Computed values

crystal  symmetry  functional  result
Mg5TiRh6  Cmmm  DFT (r2SCAN)  interband part of Im ε(ω) at a photon energy of 3 eV 13; interband part of Im ε(ω) at a photon energy of 5 eV 6.9
TiRu4Sn3  I4/mmm  DFT (r2SCAN)  interband part of Im ε(ω) at a photon energy of 0.5 eV 27; interband part of Im ε(ω) at a photon energy of 0.75 eV 20; interband part of Im ε(ω) at a photon energy of 1 eV 16; interband part of Im ε(ω) at a photon energy of 1.25 eV 16; interband part of Im ε(ω) at a photon energy of 1.5 eV 16; interband part of Im ε(ω) at a photon energy of 2 eV 20